First-principles data

Within DFT-PBEsol, GaN (wurtzite), Mg content 16.7% and Si content 16.7% of cation sites ((0001) film, +2% biaxial strain, one Ga32Mg8Si8N48 SQS, lowest-barrier unconstrained switching path found, 48 f.u.) (remark: not checked against measurements) is found to have a ferroelectric switching energy barrier of 87.8 meV per formula unit.
Within DFT-HSE06, Al-site vanadium in tetragonal InAlP2 [P-4m2, tetragonal] (remark: less sure for a partly filled d or f shell; this method missed its lab check) is found to have an acceptor ionization energy (0/−) of 1.54 eV and a trap depth E_c − E_t (0/−) of 0.73 eV.
An O atom (bonded to 1 In, 1 Ga and 2 Zn at 1.87 to 2.16 Å) in amorphous phase of In-Ga-Zn-O with 1:1:2 cation stoichiometry (defect-free quenched configuration #8) was studied in LAK on r2SCAN geometries (remark: such values missed their lab check; a learned potential made the glass; the sign means little, as η is near 1), where its ¹⁷O C_Q equals 2.95 MHz.
a shorted capacitor of polar (Pca21) HfO2 (001) between RuAl(110) electrodes (8 cation planes thick, CsCl-type RuAl strained to fit the film, abrupt single-domain model, polarization counted from cubic fluorite, polarized from bottom to top, with one O moved from the film's outermost layer into the electrode at the bottom interface, one per 79 Å², neutral cell) was studied in r2SCAN+rVV10 (remark: not checked against measurements), where its nearest Ru-to-vacancy distance (relaxed) equals 2.14 Å, its nearest O-to-vacancy distance (relaxed) equals 2.45 Å, its nearest Hf-to-vacancy distance (relaxed) equals 2.20 Å, its nearest Al-to-vacancy distance (relaxed) equals 1.77 Å, its nearest Ru distance from the moved O, relaxed geometry equals 2.13 Å and its distance from the moved O to the nearest O (after relaxation) equals 2.68 Å.
the reaction AlCl3* → AlCl2* + Cl* on Al-terminated NiAl(100) was studied in rev-vdW-DF2, where its Al-Cl separation at the saddle point for the dissociating bond equals 3.29 Å, its imaginary frequency of the transition state (magnitude, rigid slab) equals 82 cm-1, its net atomic Bader charges summed over the adsorbate in the transition state equals -1.58 e and its ZPE correction to the forward barrier equals -0.02 eV.
Within HISS, Sn on Si's site near the interface of SiO2 on Si0.75Ge0.25(001) strained to Si (1.1 Å into the amorphous SiO2 from interface 1, at a site bonded to 4 O) (remark: one site in one model; shallow levels aren't counted) is found to have a stable charge state q for E_F anywhere in the Si0.75Ge0.25 band gap of 0.00 e.
hexagonal TiSi2 [P6_222, hexagonal] (C40, tension ∥ [2-1-10], all other σ_ij = 0) was studied in DFT-PBEsol (remark: not checked against measurements), where its engineering strain at the peak of the tensile stress–strain curve equals 16.1 %.
adsorbed AsH3 on hydroxylated bixbyite-type In2O3(111), 3.4 bridging OH/nm² (non-dissociative adsorption, θ = 0.56 nm⁻²) was studied in r2SCAN+rVV10, where its E_def(surface) equals 0.07 eV, its adsorbate contribution to the deformation energy equals 0.03 eV, its interaction energy of the strained adsorbate and surface in the distortion/interaction analysis equals -0.65 eV, its E_ads,nl (nonlocal dispersion part of the adsorption energy) equals -0.20 eV, its change in zero-point energy upon adsorption equals 0.06 eV and its highest-frequency harmonic mode of the adsorbate equals 2263 cm-1.
Within harmonic transition-state theory on r2SCAN+rVV10//rev-vdW-DF2, the decomposition of surface-bound HCOOH to surface-bound COOH and H on Mo(321) with 7.2 coadsorbed Cl atoms per nm² (lateral cell area: 1.11 nm²) (remark: the same calculation in rev-vdW-DF2 missed its lab check on clean surfaces' barriers; the barrier may be too high, as the path starts above the reactants' lowest state; any barrier to entering the layer is left out) is found to have a log10(s_r) at 300 °C, with s_r the reactive sticking coefficient without blocking by the layer of 0.0.
An O atom (bonded to 4 In; 2.68 Å from the defect) at an O vacancy holding one H (charge +1; as H on metal; the missing O was bonded to 4 In; nearest metals In at 2.1 Å, In at 2.2 Å, In at 2.2 Å, In at 2.4 Å and In at 3.8 Å) in amorphous In-Zn oxide (In:Zn = 5:1) was studied in HSE06 on r2SCAN geometries (remark: such values missed their lab check; a learned potential made the glass; includes a lasting rearrangement of the glass), where its ¹⁷O C_Q equals 2.79 MHz.
a tetragonal PbTiO3(001) film (space group P4mm) between two short-circuited RuO2-terminated SrRuO3(001) electrodes (17 cation planes thick, ending in PbO, cubic perovskite SrRuO3 strained to fit the film, abrupt single-domain model, with La in place of all the outermost cations at its top interface, polarized away from the top interface, reached by spontaneous reversal from the opposite polarity) was studied in PBEsol on r2SCAN+rVV10 geometries (remark: the same calculation in HSE06 missed its lab check; sensitive to spin; carriers spilled into the film in r2SCAN+rVV10, so barriers and fields reflect a pinned band edge, not the interface), where its E_C − E_F at the interface that the polarisation points away from equals 0.51 eV, its electron SBH at the interface on the head side of the polarization vector equals -0.14 eV, its hole barrier Φ_h at the interface with negative bound polarization charge equals 1.16 eV and its φ_Bp at the interface where P points from the film into the electrode equals 1.81 eV.
Within LAK on r2SCAN geometries, an O atom (neighbours In at 2.13 Å (which has 6 O), In at 2.13 Å (4 O), In at 2.17 Å (5 O), In at 2.39 Å (6 O); 2.36 Å from the defect) at an O vacancy (charge 0; the missing O was bonded to 3 In; nearest metals In at 1.6 Å, In at 2.0 Å, In at 2.1 Å, Zn at 3.6 Å and Zn at 3.6 Å) in amorphous indium zinc oxide with an atomic In:Zn ratio of 2:1 (remark: such values missed their lab check; a learned potential made the glass) is found to have a ¹⁷O C_Q of 3.02 MHz and an asymmetry parameter η of the electric field gradient tensor of 0.76.
Within rev-vdW-DF2, the step in which adsorbed N2H4 and adsorbed F react to give adsorbed NH2NH and adsorbed HF on Ir(100) (remark: this method missed its lab check; a lower minimum lies just before the saddle) is found to have a barrier height from the separately adsorbed reactants of 0.24 eV.
N-site Pd in trigonal V2N [P-31m, trigonal] (lowest-energy inequivalent site) was studied in PBEsol on r2SCAN geometries (remark: not checked against measurements), where its Pd impurity formation energy, referenced to bulk Pd and N2 equals 7.20 eV.
Within optB88-vdW//rev-vdW-DF2, the decomposition of adsorbed HCN to adsorbed CH and adsorbed N on silicon-terminated TaSi2(10-12) with 7.9 preadsorbed silicon atoms per square nanometer (lateral cell area: 1.53 nm²) (remark: the same calculation in rev-vdW-DF2 missed its lab check on clean surfaces' barriers; the surface itself rearranges) is found to have a transition-state energy relative to the separately adsorbed products of 2.13 eV.
Within PBEsol (partly with r2SCAN force constants) + T-matrix, a F interstitial in sapphire (Al2O3) (defect charge of +1) (remark: not checked against measurements; the defect's scattering is probably a little low; a charged defect's resonance can depend on the cell's size) is found to have a lowest frequency of resonant phonon scattering, identified from phase shifts, sharp or broad of 4.0 THz.